At the r²SCAN+rVV10 level, a TmN(100)/AlGaN₂(100) [wurtzite (11-20)] junction shows an ideal work of separation (W_sep) of 1.20 J m⁻², a minimum atom–atom distance between film and substrate of 2.00 Å and an interface dipole barrier of -1.07 eV. At the r²SCAN level, In3Be on amorphous Al2O3 (remark: a learned potential made the glass; this method failed a lab check: effective work function on HfO₂) shows an effective metal work function of 3.793 eV. According to r²SCAN+rVV10 with HSE06 band edges, La₂Zr₂O₇(110)/SrO(100) has a valence-band offset (film minus the substrate) of -0.78 eV and a conduction-band offset (film minus the substrate) of 0.00 eV. At the r²SCAN level, interstitial O at the CoSi₂(001)/Si₀.₅Ge₀.₅(001) interface (1.62×10¹⁴ per cm²) (remark: the contact is strongly strained; an idealized interface; this method failed its lab check) shows an interface segregation energy with respect to a bulk-like site in Si₀.₅Ge₀.₅ of -0.11 eV, an interface segregation energy with respect to a bulk-like site in CoSi₂ of -1.35 eV and a partitioning energy (bulk CoSi₂ minus bulk Si₀.₅Ge₀.₅) of 1.24 eV. According to r²SCAN+rVV10, a GdAlO₃(100)/NbFeSb(110) junction has an ideal work of separation (W_sep) of 1.40 J m⁻², a minimum atom–atom distance between film and substrate of 1.98 Å and an interface dipole barrier of -0.44 eV. At the r²SCAN+rVV10 level, a SiC(110) (F-43m)/cubic GaN(110) junction shows an ideal work of adhesion of 5.52 J m⁻², a d_min across the interface of 1.79 Å and an interface dipole potential step of 0.93 eV. According to HSE, Hf occupying the Si site at the SiO₂/Si(001) boundary, abrupt model (1.69×10¹⁴ per cm²) (remark: an idealized interface; this method failed its lab check) has an E_seg (from bulk Si) of -4.07 eV and an upward shift of the SiO₂ band edges relative to silicon caused by the dopant of -0.38 eV. According to r²SCAN+rVV10 with HSE06 band edges, a Cd(0001) contact to single-layer GeSe (remark: this method failed a lab check: a barrier's change between two contacts, against spectra) has a barrier height ΦBn of 0.662 eV and a barrier height ΦBp of 1.209 eV.